crystal  space group  case  theory  Bader charge of the Mg atom (defect charge 0) [e]  Bader charge of the Mg atom (defect charge -1) [e]
InAlP2  P-4m2  Mg on Al's site  DFT-r2SCAN  1.62  1.62